Simulation summary

crystal  system  theory  remark  A_iso(¹⁷⁷Hf) [MHz]  ¹⁷⁷Hf dipolar HFC A_dip (A∥ = A_iso + 2A_dip) [MHz]
baddeleyite-type HfO2  (Nb_Hf + Sn_Hf) complex, charge 0, spin 1/2, about C1 symmetry, nucleus: Hf with 7 O at 2.05 to 2.25 Å, 3.4 Å from the atom with the most spin  HSE06  hardly checked against measurements for such a metal; the isotropic part lacks core polarization  8.11  0.55